DFT results

At the GGA-PBEsol level, B19 MoPt (biaxial ε_∥ = +1.5%, (010) plane) shows a distance from Pt to its farthest first-shell neighbor of 2.835 Å and a relative change in the (010) interplanar spacing of -0.794 %.